Relaxed structures from a DFT study of interstitial B in GaAlSb2 (P-4m2)

They can include metastable forms and reference structures, such as a clean host or a free molecule. Learned potentials proposed many of the starting structures, and made any amorphous part.

A periodic cell (Al12BGa12Sb24, charge +3), relaxed in r2SCAN+rVV10:
49
Lattice="-4.3383 -8.6766 -6.1288 4.3383 -8.6766 6.1288 -8.6766 4.3383 6.1288" pbc="T T T"
Al -2.181 -10.829 -3.06
Al -6.479 -6.533 -3.002
B -2.182 -6.402 -2.979
Sb -2.177 -4.473 -1.662
Sb -2.183 -8.365 -1.634
Sb -6.436 -4.285 -1.56
Sb -2.151 -13.002 -1.457
Sb -6.537 -8.694 -1.504
Ga -4.353 -12.989 0.009
Ga -4.362 -8.65 -0.038
Ga -8.583 -4.375 -0.032
Ga -4.29 -4.377 -0.032
Sb -4.32 -10.815 1.507
Sb 0.007 -10.798 1.504
Sb -8.651 -6.551 1.514
Sb -4.327 -6.513 1.518
Sb -0.034 -6.531 1.528
Al -10.841 -4.189 1.537
Sb -4.376 -2.211 1.487
Sb -0.063 -2.242 1.502
Sb -8.91 -2.118 1.747
Sb 0.205 -15.117 1.756
Al -2.157 -10.786 3.043
Al -6.489 -10.773 3.055
Al -6.474 -6.48 3.075
Al -2.189 -6.528 3.098
Al -6.535 -2.201 3.08
Al -2.242 -2.174 3.087
Sb -6.497 -12.987 4.602
Sb -6.503 -8.642 4.611
Sb 2.102 -8.633 4.6
Sb -6.458 -4.336 4.618
Sb -2.158 -4.344 4.605
Sb -6.498 -0.022 4.593
Sb -2.2 -8.689 4.664
Ga 4.26 -8.711 6.112
Ga -4.302 -4.369 6.143
Ga -8.647 -4.309 6.058
Ga -8.698 -0.078 6.054
Ga -4.36 -0.076 6.14
Ga -8.609 -8.665 6.176
Ga -4.388 -8.688 6.168
Ga -0.033 -8.669 6.171
Sb -4.285 -6.517 7.682
Sb 0.081 -6.489 7.655
Sb -4.332 -2.219 7.683
Al -6.477 -6.514 9.172
Al -2.1 -6.521 9.204
Al -6.521 -2.119 9.165

A periodic cell (Al12BGa12Sb24, charge +1), relaxed in r2SCAN+rVV10:
49
Lattice="-4.3383 -8.6766 -6.1288 4.3383 -8.6766 6.1288 -8.6766 4.3383 6.1288" pbc="T T T"
Al -6.469 -6.528 -3.097
Al -2.211 -6.549 -3.123
Sb -2.179 -12.963 -1.571
Sb -6.546 -4.356 -1.553
Sb -2.225 -4.376 -1.551
Sb -6.51 -8.66 -1.52
Sb -2.196 -8.663 -1.515
B -0.009 -17.301 0.039
Ga -4.316 -12.984 -0.005
Ga -4.361 -8.69 0.037
Ga -8.659 -8.649 0.024
Ga -8.72 -4.339 0.023
Ga -4.391 -4.342 0.011
Ga -0.01 -4.438 0.091
Sb -0.017 -15.363 1.37
Sb -0.006 -1.946 1.411
Sb -0.016 -10.891 1.508
Sb -8.656 -6.492 1.537
Sb -4.325 -6.509 1.531
Sb -8.678 -2.164 1.531
Sb -4.342 -2.173 1.529
Sb -4.353 -10.861 1.567
Sb 0.024 -6.617 1.613
Al -10.849 -6.445 3.023
Al -2.161 -2.119 3.038
Al -6.542 -10.826 3.105
Al -2.166 -10.845 3.077
Al 2.151 -10.783 3.055
Al -6.485 -6.476 3.075
Al -2.175 -6.515 3.099
Al -6.515 -2.163 3.062
Sb -2.115 -8.686 4.624
Sb -6.472 -8.643 4.605
Sb -6.501 -4.313 4.608
Sb -2.114 -4.3 4.56
Sb -6.483 0.006 4.607
Ga -8.682 2.139 4.632
Sb -6.709 -12.927 4.79
Sb 2.353 -8.61 4.784
Ga -8.672 -8.74 6.091
Ga -4.3 -8.682 6.136
Ga -8.683 -4.378 6.115
Ga -4.298 -4.281 6.076
Ga 0.046 -8.666 6.183
Sb -4.313 -6.458 7.594
Sb -4.327 -2.153 7.642
Sb 0.027 -6.464 7.653
Al -2.132 -6.415 9.203
Al -6.445 -2.166 9.239

A periodic cell (Al12BGa12Sb24, charge -1, atomic moments summing to 0.9 μB), relaxed in r2SCAN+rVV10 with forces of up to 0.17 eV/Å left:
49
Lattice="-4.3383 -8.6766 -6.1288 4.3383 -8.6766 6.1288 -8.6766 4.3383 6.1288" pbc="T T T"
Ga -4.368 -8.477 -5.812
B -4.357 -7.17 -4.219
Al -2.449 -6.776 -3.258
Al -6.261 -6.822 -3.225
Al -2.237 -10.877 -3.096
Sb -2.16 -4.477 -1.658
Sb -2.204 -13.028 -1.589
Sb -6.523 -4.54 -1.619
Sb -6.537 -8.821 -1.491
Sb -2.192 -8.744 -1.501
Ga -4.327 -4.356 -0.112
Ga -4.362 -8.749 0.028
Ga -8.656 -4.368 -0.031
Ga -0.049 -4.282 -0.042
Sb 0.059 -10.498 1.475
Sb -8.711 -6.528 1.523
Sb -4.311 -6.507 1.451
Sb 0.017 -6.388 1.535
Sb -8.793 -2.228 1.523
Sb -4.364 -2.214 1.476
Sb -0.056 -2.164 1.49
Sb -4.318 -10.91 1.555
Sb -0.016 -13.59 1.993
Al -2.101 -10.968 3.044
Al -6.478 -6.47 2.972
Al -6.553 -2.152 3.003
Al -6.505 -10.914 3.089
Al -2.178 -6.603 3.056
Al -2.197 -2.289 3.064
Sb -6.408 -8.638 4.478
Sb -6.48 -4.313 4.54
Sb -2.18 -8.785 4.599
Sb -2.149 -4.447 4.615
Sb -6.519 -0.013 4.595
Sb -6.591 -13.005 4.717
Sb 2.245 -8.697 4.696
Ga -8.627 -8.181 5.772
Ga -8.656 -4.074 6.027
Ga 0.003 -8.695 6.114
Ga -4.331 -4.368 6.119
Ga -4.345 -8.712 6.159
Ga 0.03 -4.399 6.165
Ga -4.37 -0.034 6.153
Sb 0.08 -6.567 7.691
Sb -4.302 -6.524 7.658
Sb -4.333 -2.212 7.659
Al -6.47 -6.509 9.222
Al -2.128 -6.476 9.242
Al -6.487 -2.247 9.219

A periodic cell (Al12BGa12Sb24, atomic moments summing to 0.5 μB), relaxed in r2SCAN+rVV10 with forces of up to 0.12 eV/Å left:
49
Lattice="-4.3383 -8.6766 -6.1288 4.3383 -8.6766 6.1288 -8.6766 4.3383 6.1288" pbc="T T T"
Al -6.473 -6.517 -3.112
Al -2.209 -6.529 -3.111
Sb -2.161 -12.965 -1.59
Sb -6.554 -4.353 -1.556
Sb -6.507 -8.661 -1.538
Sb -2.178 -8.674 -1.528
Sb -2.181 -4.386 -1.505
Ga -4.299 -13.001 -0.022
Ga -8.661 -8.652 0.002
Ga -4.349 -8.689 0.015
Ga -8.738 -4.334 0.011
Ga -4.38 -4.344 -0.007
B 0.001 -17.198 0.068
Ga -0.004 -4.463 0.28
Sb -0.01 -15.302 1.366
Sb -0.017 -1.857 1.367
Sb -4.349 -10.865 1.545
Sb 0.012 -10.895 1.54
Sb -8.673 -6.494 1.519
Sb -4.326 -6.513 1.519
Sb -8.687 -2.157 1.52
Sb -4.354 -2.169 1.52
Sb 0.044 -6.747 1.621
Al -10.883 -6.448 2.992
Al -2.15 -2.116 3.001
Al -6.543 -10.827 3.086
Al -2.164 -10.84 3.068
Al 2.191 -10.786 3.101
Al -6.495 -6.482 3.055
Al -2.16 -6.537 3.078
Al -6.528 -2.144 3.063
Sb -2.094 -4.302 4.523
Sb -2.124 -8.688 4.624
Sb -6.487 -8.645 4.586
Sb -6.508 -4.316 4.583
Sb -6.522 -0.005 4.647
Ga -8.698 2.117 4.716
Sb -6.727 -12.909 4.787
Sb 2.376 -8.596 4.813
Ga -4.29 -4.3 6.04
Ga -8.666 -8.705 6.115
Ga -4.313 -8.67 6.124
Ga -8.673 -4.444 6.114
Ga 0.049 -8.653 6.177
Sb -4.324 -6.453 7.591
Sb -4.324 -2.166 7.612
Sb -0.006 -6.463 7.673
Al -2.184 -6.429 9.235
Al -6.435 -2.191 9.237

A periodic cell (Al12BGa12Sb24, charge +2, atomic moments summing to 0.5 μB), relaxed in r2SCAN+rVV10:
49
Lattice="-4.3383 -8.6766 -6.1288 4.3383 -8.6766 6.1288 -8.6766 4.3383 6.1288" pbc="T T T"
Al -2.188 -10.842 -3.024
Al -6.475 -6.528 -3.007
B -2.179 -6.462 -3
Sb -2.183 -4.516 -1.688
Sb -2.18 -8.425 -1.628
Sb -6.432 -4.296 -1.561
Sb -2.145 -13.027 -1.455
Sb -6.534 -8.692 -1.508
Ga -4.344 -13.004 0.017
Ga -4.358 -8.641 -0.025
Ga -4.285 -4.383 -0.029
Ga -8.576 -4.321 -0.02
Sb -4.305 -10.818 1.493
Sb 0 -10.787 1.49
Sb -8.673 -6.524 1.525
Sb -4.341 -6.51 1.526
Sb -0.032 -6.505 1.54
Al -10.826 -4.223 1.531
Sb -4.362 -2.204 1.484
Sb -0.043 -2.223 1.494
Sb 0.195 -15.118 1.725
Sb -8.883 -2.11 1.727
Al -6.477 -10.788 3.046
Al -2.153 -10.794 3.048
Al -6.494 -6.477 3.082
Al -2.198 -6.53 3.105
Al 2.158 -6.485 3.062
Al -6.524 -2.204 3.082
Al -2.218 -2.176 3.08
Sb -6.49 -12.984 4.592
Sb -6.504 -8.652 4.6
Sb 2.104 -8.679 4.59
Sb -6.472 -4.335 4.621
Sb -2.154 -4.345 4.605
Sb -6.503 -0.023 4.595
Sb -2.204 -8.695 4.664
Ga 4.266 -8.659 6.121
Ga -8.656 -4.277 6.081
Ga -4.306 -4.333 6.142
Ga -8.71 -0.07 6.056
Ga -4.362 -0.043 6.142
Ga -8.612 -8.658 6.175
Ga -4.394 -8.664 6.177
Ga -0.03 -8.671 6.168
Sb -4.293 -6.487 7.673
Sb 0.063 -6.494 7.663
Sb -4.335 -2.185 7.68
Al -6.491 -6.545 9.165
Al -2.115 -6.526 9.211

A periodic cell (Al12BGa12Sb24, charge -1), relaxed in r2SCAN+rVV10 with forces of up to 0.13 eV/Å left:
49
Lattice="-4.3383 -8.6766 -6.1288 4.3383 -8.6766 6.1288 -8.6766 4.3383 6.1288" pbc="T T T"
Ga -4.326 -8.432 -5.835
B -4.465 -7.14 -4.238
Al -2.431 -6.788 -3.284
Al -2.263 -10.905 -3.076
Al -6.24 -6.904 -3.109
Sb -2.193 -4.447 -1.71
Sb -6.505 -4.551 -1.647
Sb -2.112 -13.033 -1.513
Sb -2.262 -8.729 -1.526
Sb -6.636 -8.867 -1.407
Ga -8.644 -4.409 -0.068
Ga -4.331 -4.357 -0.128
Ga -0.081 -4.253 -0.057
Ga -4.42 -8.737 0.038
Ga -4.268 -13.102 0.065
Sb 0.028 -10.462 1.446
Sb -4.31 -6.486 1.445
Sb -4.309 -10.906 1.547
Sb -8.739 -6.534 1.535
Sb 0.001 -6.354 1.533
Sb -8.785 -2.255 1.486
Sb -4.366 -2.233 1.487
Sb -0.073 -2.123 1.488
Sb 0.077 -13.642 1.913
Al -6.485 -6.426 2.944
Al -2.099 -10.967 3.04
Al -6.565 -2.156 3.007
Al -6.502 -10.917 3.069
Al -2.181 -6.598 3.061
Al 2.164 -6.574 3.127
Al -2.204 -2.287 3.086
Sb -6.308 -8.614 4.396
Sb -2.141 -8.788 4.598
Sb -2.122 -4.452 4.631
Sb -6.511 -4.305 4.558
Sb -6.543 -0.013 4.6
Sb -6.581 -13.008 4.689
Sb 2.247 -8.696 4.71
Ga -8.441 -8.113 5.768
Ga -8.714 -4.031 6.021
Ga -4.308 -8.726 6.139
Ga 0.021 -8.704 6.143
Ga -4.332 -4.38 6.113
Ga -4.44 -0.077 6.223
Sb -4.302 -6.54 7.646
Sb 0.115 -6.593 7.737
Sb -4.368 -2.256 7.699
Al -6.489 -6.466 9.184
Al -2.123 -6.487 9.232

A periodic cell (Al12BGa12Sb24, charge -1), relaxed in r2SCAN+rVV10 with forces of up to 0.35 eV/Å left:
49
Lattice="-4.3383 -8.6766 -6.1288 4.3383 -8.6766 6.1288 -8.6766 4.3383 6.1288" pbc="T T T"
Al -6.529 -6.534 -3.081
Sb -2.103 -4.362 -1.659
Sb -2.161 -13.063 -1.577
Sb -6.516 -8.72 -1.574
Sb -2.151 -8.707 -1.59
Sb -6.461 -4.355 -1.555
Ga -4.227 -4.529 -0.151
Ga -0.041 -13.009 0.004
Ga -4.328 -8.761 -0.046
Ga -0.02 -8.666 -0.014
Ga -0.057 -4.329 0.03
Ga -8.553 -4.175 0.065
Sb -3.892 -2.335 1.227
Sb -8.655 -6.496 1.368
Sb -0.025 -15.2 1.5
Sb -4.284 -10.917 1.483
Sb 0.043 -10.834 1.517
Sb -4.258 -6.606 1.488
Sb 0.054 -6.513 1.515
Sb 0.128 -2.126 1.481
Sb -8.674 -1.92 1.539
B -6.919 -0.941 2.543
Al -6.5 -6.527 2.932
Al -5.828 -2.625 2.939
Al -6.5 -10.784 2.969
Al -10.74 -6.545 3.017
Al -10.85 -2.202 3.005
Al -1.992 -2.214 3.039
Al -2.128 -10.842 3.069
Al -2.103 -6.571 3.081
Sb -6.633 -8.632 4.488
Sb -6.72 0.194 4.464
Sb -6.483 -4.486 4.62
Sb -2.139 -4.374 4.57
Sb -6.457 -12.767 4.702
Sb -2.172 -8.71 4.664
Sb 1.965 -8.677 4.736
Ga -4.458 -0.031 5.945
Ga -4.477 -8.577 5.957
Ga 4.263 -8.646 6.025
Ga -4.298 -4.373 6.13
Ga 0.015 -4.437 6.1
Ga -1.245 -8.906 7.19
Sb -4.347 -2.15 7.556
Sb -0.055 -6.554 7.703
Sb -4.293 -6.488 7.66
Al -6.453 -6.39 9.216
Al -6.437 -2.293 9.213
Al -2.155 -6.2 9.275

A periodic cell (Al12BGa12Sb24, charge -1), relaxed in r2SCAN+rVV10 with forces of up to 0.35 eV/Å left:
49
Lattice="-4.3383 -8.6766 -6.1288 4.3383 -8.6766 6.1288 -8.6766 4.3383 6.1288" pbc="T T T"
Al -6.491 -6.494 -3.168
Sb -1.843 -8.683 -1.961
Sb -6.589 -8.738 -1.782
Sb -2.186 -12.988 -1.58
Sb -2.152 -4.377 -1.631
Sb -6.42 -4.519 -1.421
Ga -4.205 -8.692 -0.786
Ga -8.648 -4.379 -0.001
Ga -4.263 -12.753 0.078
Ga -4.22 -4.629 0.05
Ga -1.472 -8.671 0.717
B -3.556 -8.674 1.15
Sb 0.025 -15.194 1.425
Sb -8.542 -6.589 1.446
Sb -4.313 -2.318 1.427
Sb 0.042 -2.246 1.394
Sb -8.535 -2.137 1.403
Sb -0.06 -10.837 1.485
Sb -0.036 -6.505 1.453
Sb -4.212 -10.722 1.861
Sb -4.205 -6.628 1.861
Al -10.742 -2.1 2.836
Al -10.758 -6.604 2.868
Al -2.14 -2.276 2.916
Al 2.128 -6.516 3.022
Al -6.539 -10.83 3.118
Al -6.425 -2.32 3.066
Al -6.5 -6.409 3.184
Al -1.967 -6.314 3.246
Al -1.993 -11.001 3.281
Sb -6.412 -0.047 4.487
Sb -6.469 -13.047 4.574
Sb -6.499 -8.651 4.615
Sb 2.179 -8.693 4.56
Sb -2.041 -8.648 4.571
Sb -2.126 -4.18 4.744
Sb -6.743 -4.315 4.773
Ga -4.246 -8.649 6.036
Ga -8.621 -0.057 5.975
Ga -8.696 -8.653 6.084
Ga -4.437 -4.33 6.051
Ga -4.273 -0.068 6.072
Ga 0.049 -8.702 6.158
Sb -4.317 -6.504 7.6
Sb 0.031 -6.413 7.562
Sb -4.334 -2.197 7.648
Al -6.527 -6.504 9.117
Al -2.125 -6.514 9.126
Ga -4.314 -4.375 12.197

A periodic cell (Al24BGa24Sb48, charge -1), relaxed in r2SCAN+rVV10:
97
Lattice="8.6766 0 -12.2576 4.3383 13.0149 -6.1288 8.6766 4.3383 12.2576" pbc="T T T"
Al 10.891 10.846 -15.338
Sb 10.912 8.665 -13.806
Sb 10.913 13.015 -13.783
Sb 15.157 12.683 -13.346
Ga 13.168 8.64 -12.37
Ga 8.729 4.374 -12.331
Ga 8.718 8.659 -12.316
Ga 8.712 13.013 -12.303
Ga 12.905 12.933 -12.031
Sb 8.842 2.107 -10.993
Sb 8.713 6.507 -10.758
Sb 13.042 6.527 -10.754
Sb 8.711 10.827 -10.793
Sb 13.003 10.689 -10.671
Sb 17.359 15.161 -10.725
Al 6.751 2.147 -9.242
Al 6.546 6.498 -9.208
Al 10.877 6.519 -9.211
Al 10.841 10.734 -9.196
Al 15.207 10.822 -9.18
Al 10.84 1.992 -8.406
Sb 11.003 12.977 -7.812
Sb 6.574 4.318 -7.679
Sb 6.539 8.683 -7.681
Sb 6.526 12.972 -7.687
Sb 15.213 13.01 -7.654
Sb 10.8 8.639 -7.585
Sb 15.194 8.649 -7.649
Sb 10.873 4.453 -7.524
Ga 8.856 12.943 -6.342
Ga 4.408 4.328 -6.123
Ga 8.673 4.414 -6.065
Ga 13.069 4.368 -6.053
Ga 4.415 8.719 -6.109
Ga 8.629 8.697 -6.055
Ga 13.016 8.677 -6.139
Ga 13.043 13.008 -6.137
Ga 17.387 13.02 -6.149
Sb 4.372 2.157 -4.615
Sb 8.693 2.218 -4.579
Sb 4.424 6.527 -4.612
Sb 13.021 6.555 -4.57
Sb 13.005 10.846 -4.61
Sb 17.372 10.844 -4.64
Sb 4.381 10.93 -4.623
Sb 8.66 10.941 -4.626
Sb 12.917 15.166 -4.587
Sb 17.357 15.182 -4.598
Sb 8.636 6.546 -4.515
Al 6.515 12.329 -3.747
Al 2.191 2.127 -3.085
Al 6.533 2.214 -3.068
Al 15.201 6.539 -3.085
Al 10.819 10.829 -3.078
Al 15.194 10.841 -3.107
Al 15.147 15.167 -3.095
Al 10.862 2.178 -3.04
Al 10.845 6.522 -3.034
Al 6.505 6.617 -2.924
Sb 15.071 4.316 -1.663
Sb 6.545 8.972 -1.715
Sb 2.194 4.361 -1.615
Sb 15.196 13.001 -1.553
Sb 10.834 4.346 -1.492
Sb 6.509 4.365 -1.51
Sb 10.84 8.683 -1.49
Sb 15.199 8.7 -1.537
Sb 10.807 12.996 -1.533
Ga 8.579 8.649 -0.06
Ga 8.659 4.33 0.031
Ga 13.016 4.335 0.005
Ga 4.322 4.373 -0.039
Ga 13.035 8.67 -0.003
Ga 13.011 13.001 -0.049
Ga 8.767 12.909 0.155
Sb 4.223 2.098 1.267
Sb 8.727 6.517 1.528
Sb 13.16 6.505 1.538
Sb 13.047 10.851 1.514
Sb 13.035 15.165 1.481
Sb 8.755 10.736 1.62
B 2.201 1.396 1.922
Al 6.314 2.133 3.017
Al 6.537 6.486 3.049
Al 10.933 6.499 3.036
Al 10.861 15.132 3.016
Al 15.219 15.175 3.001
Al 10.924 10.814 3.123
Sb 6.485 4.31 4.58
Sb 10.863 4.329 4.574
Sb 10.908 8.639 4.632
Sb 10.906 13.018 4.627
Ga 12.883 17.282 5.926
Ga 8.679 4.317 6.083
Ga 8.7 8.657 6.112
Sb 8.692 6.487 7.631
Al 10.888 10.867 9.118

A periodic cell (Al12BGa12Sb24, charge -1), relaxed in r2SCAN+rVV10:
49
Lattice="-4.3383 -8.6766 -6.1288 4.3383 -8.6766 6.1288 -8.6766 4.3383 6.1288" pbc="T T T"
Al -6.46 -6.554 -3.139
Sb -2.142 -12.933 -1.602
Sb -6.492 -8.712 -1.577
Sb -6.598 -4.376 -1.606
Sb -2.304 -4.41 -1.595
Sb -2.139 -8.676 -1.535
Ga -4.28 -12.978 -0.029
Ga -8.634 -8.658 -0.018
Ga -4.336 -8.668 -0.028
Ga -8.771 -4.33 -0.031
Ga -4.467 -4.34 -0.023
Ga -1.465 -4.283 1.11
Sb 0.011 -15.262 1.331
Sb 0.033 -1.716 1.315
Sb -4.305 -10.829 1.526
Sb -8.631 -6.49 1.498
Sb -4.278 -6.514 1.517
Sb 0.119 -6.525 1.481
Sb -8.656 -2.162 1.503
Sb -4.335 -2.15 1.48
Sb 0.136 -10.834 1.577
Al -2.1 -2.202 2.93
Al -2.101 -10.853 3.034
Al -2.044 -6.563 3.05
Al -6.453 -6.491 3.047
Al -10.853 -6.428 2.954
Al -10.867 -2.23 2.982
Al -6.483 -2.141 3.047
Al -6.494 -10.855 3.08
Sb -2.097 -4.332 4.549
Sb -6.46 -8.658 4.576
Sb -2.091 -8.712 4.608
Sb -6.466 -4.32 4.572
Sb -6.473 -0.032 4.627
Sb -6.738 -12.958 4.729
Sb 2.424 -8.59 4.773
Ga -8.664 1.543 4.907
B -8.654 -12.802 6.118
Ga -4.283 -8.667 6.107
Ga -8.639 -8.622 6.105
Ga 0.102 -8.618 6.144
Ga -8.631 -4.368 6.139
Ga -4.27 -4.304 6.075
Sb -4.256 -6.468 7.588
Sb 0.014 -6.434 7.647
Sb -4.297 -2.152 7.633
Al -2.153 -6.489 9.246
Al -6.447 -2.165 9.225
Al -6.294 -6.438 9.306

A periodic cell (Al24BGa24Sb48, atomic moments summing to 0.5 μB), relaxed in r2SCAN+rVV10 with forces of up to 0.20 eV/Å left:
97
Lattice="8.6766 0 -12.2576 4.3383 13.0149 -6.1288 8.6766 4.3383 12.2576" pbc="T T T"
Sb 10.866 8.715 -13.813
Sb 10.832 13.025 -13.759
Sb 15.194 13.022 -13.753
Ga 8.688 8.658 -12.27
Ga 13.013 8.679 -12.271
Ga 13.012 13.011 -12.252
B 8.675 0.078 -12.22
Sb 8.671 1.97 -10.844
Sb 8.684 6.471 -10.745
Sb 13.008 6.52 -10.74
Sb 8.688 10.836 -10.72
Sb 13.019 10.844 -10.733
Sb 17.343 15.211 -10.719
Al 6.533 2.128 -9.228
Al 10.82 2.121 -9.233
Al 10.843 6.497 -9.197
Al 10.857 10.829 -9.187
Al 15.18 10.844 -9.188
Al 6.522 10.891 -9.17
Sb 6.527 4.312 -7.674
Sb 10.824 4.311 -7.689
Sb 15.187 8.675 -7.652
Sb 10.785 13.006 -7.655
Sb 15.146 13.021 -7.652
Sb 6.554 8.645 -7.628
Sb 10.872 8.663 -7.641
Sb 6.318 13.088 -7.48
Ga 12.999 4.33 -6.156
Ga 8.682 4.331 -6.136
Ga 8.723 8.668 -6.1
Ga 13.036 8.655 -6.106
Ga 8.621 13.024 -6.108
Ga 12.967 13.002 -6.135
Ga 17.305 13.014 -6.119
Ga 4.346 8.568 -6.017
Sb 4.342 11.115 -4.678
Sb 4.313 2.137 -4.558
Sb 8.671 2.176 -4.6
Sb 8.69 6.495 -4.59
Sb 13.041 6.476 -4.581
Sb 13.019 10.846 -4.598
Sb 8.693 10.855 -4.597
Sb 17.353 10.851 -4.599
Sb 13.02 15.176 -4.601
Sb 17.345 15.191 -4.601
Sb 4.349 6.403 -4.524
Al 6.506 2.16 -3.059
Al 10.836 2.175 -3.058
Al 10.866 6.499 -3.058
Al 10.859 10.849 -3.057
Al 6.515 10.894 -3.094
Al 15.186 10.853 -3.062
Al 15.179 15.181 -3.061
Al 19.52 15.234 -3.094
Al 6.542 6.486 -3.031
Al 15.222 6.504 -3.044
Al 19.499 10.843 -3.038
Sb 6.479 8.708 -1.563
Sb 6.537 4.324 -1.501
Sb 10.899 4.341 -1.509
Sb 2.159 4.354 -1.496
Sb 10.845 8.68 -1.528
Sb 15.183 8.686 -1.524
Sb 10.844 13.024 -1.516
Sb 15.196 13.024 -1.519
Sb 15.368 4.417 -1.342
Ga 4.349 4.34 -0.001
Ga 8.719 4.33 0.012
Ga 13.065 4.354 0.031
Ga 17.342 8.595 0.008
Ga 8.662 8.697 -0.032
Ga 13.015 8.677 -0.01
Ga 8.691 13.018 0.023
Ga 13.02 13.005 -0.014
Ga 17.339 17.34 0.008
Sb 4.342 2.184 1.539
Sb 8.673 6.529 1.508
Sb 13.015 6.532 1.541
Sb 8.672 10.849 1.535
Sb 13.022 10.852 1.521
Sb 13.018 15.203 1.49
Al 6.506 6.515 3.045
Al 10.855 10.827 3.049
Al 15.191 10.824 3.048
Al 6.516 2.171 3.065
Al 10.835 6.522 3.056
Al 10.837 15.245 3.09
Sb 10.849 4.349 4.595
Sb 6.497 4.351 4.592
Sb 10.85 8.681 4.613
Sb 10.81 12.994 4.626
Ga 13.007 15.114 4.686
Ga 8.672 4.363 6.093
Ga 13.023 8.604 6.112
Ga 8.677 8.686 6.119
Sb 8.678 6.522 7.639
Al 10.801 6.518 9.225

A periodic cell (Al24BGa24Sb48, charge +1), relaxed in r2SCAN+rVV10:
97
Lattice="8.6766 0 -12.2576 4.3383 13.0149 -6.1288 8.6766 4.3383 12.2576" pbc="T T T"
Sb 10.869 8.707 -13.816
Sb 10.85 13.026 -13.779
Sb 15.198 13.025 -13.773
Ga 13.02 8.685 -12.27
Ga 13.023 13.013 -12.257
B 8.678 0.061 -12.239
Sb 8.681 1.98 -10.867
Sb 8.685 6.468 -10.756
Sb 13.019 6.514 -10.755
Sb 8.706 10.841 -10.745
Sb 13.02 10.846 -10.738
Sb 17.329 15.209 -10.746
Al 6.541 2.137 -9.242
Al 10.822 2.133 -9.243
Al 10.849 6.498 -9.212
Al 10.86 10.834 -9.185
Al 15.185 10.846 -9.196
Al 6.535 10.897 -9.199
Sb 6.526 4.309 -7.679
Sb 10.82 4.315 -7.698
Sb 10.866 8.656 -7.652
Sb 15.186 8.678 -7.659
Sb 10.79 13.011 -7.66
Sb 15.15 13.016 -7.662
Sb 6.544 8.653 -7.65
Sb 6.327 13.078 -7.493
Ga 12.998 4.336 -6.174
Ga 8.682 4.328 -6.139
Ga 8.715 8.671 -6.112
Ga 13.033 8.659 -6.114
Ga 8.63 13.023 -6.103
Ga 12.973 13.01 -6.137
Ga 17.305 13.018 -6.122
Ga 4.34 8.608 -6.04
Sb 4.341 11.092 -4.7
Sb 4.315 2.135 -4.573
Sb 8.671 2.167 -4.607
Sb 4.354 6.427 -4.554
Sb 8.694 6.492 -4.61
Sb 13.032 6.471 -4.599
Sb 8.69 10.846 -4.607
Sb 13.015 10.843 -4.614
Sb 17.354 10.847 -4.612
Sb 13.016 15.181 -4.616
Sb 17.346 15.186 -4.608
Al 6.505 2.169 -3.062
Al 10.835 2.175 -3.062
Al 10.862 6.504 -3.064
Al 15.218 6.506 -3.057
Al 10.858 10.847 -3.064
Al 19.509 10.85 -3.058
Al 6.511 10.892 -3.099
Al 15.185 10.854 -3.077
Al 15.176 15.188 -3.07
Al 19.523 15.229 -3.099
Al 6.542 6.495 -3.049
Sb 6.486 8.704 -1.568
Sb 2.171 4.349 -1.518
Sb 6.54 4.331 -1.513
Sb 10.906 4.34 -1.521
Sb 10.851 8.679 -1.533
Sb 15.188 8.685 -1.538
Sb 10.848 13.02 -1.531
Sb 15.194 13.019 -1.536
Sb 15.369 4.406 -1.364
Ga 4.355 4.341 -0.01
Ga 8.721 4.339 0
Ga 13.068 4.352 0.031
Ga 17.352 8.605 -0.007
Ga 8.665 8.7 -0.036
Ga 13.022 8.676 -0.015
Ga 8.695 13.021 0.008
Ga 13.021 13.005 -0.025
Ga 17.365 12.998 -0.021
Sb 4.345 2.182 1.526
Sb 8.671 6.526 1.493
Sb 13.018 6.526 1.53
Sb 8.675 10.849 1.517
Sb 13.021 10.848 1.506
Sb 13.016 15.202 1.468
Al 6.51 6.521 3.043
Al 10.834 6.524 3.046
Al 10.855 10.832 3.04
Al 15.187 10.823 3.041
Al 6.517 2.174 3.059
Al 10.82 15.244 3.059
Sb 6.501 4.349 4.58
Sb 10.85 4.351 4.583
Sb 10.85 8.681 4.599
Sb 10.808 12.998 4.606
Ga 13.012 15.156 4.632
Ga 13.013 4.336 6.119
Ga 8.673 4.371 6.087
Ga 13.021 8.623 6.114
Ga 8.678 8.69 6.112
Sb 8.677 6.521 7.63
Al 10.8 6.515 9.216
